Simulation summary

With r2SCAN meta-GGA, we obtain for CaCu$_4$Ga$_6$ (P-6m2, No. 187) a states at the Fermi level of 0.30 per eV per atom.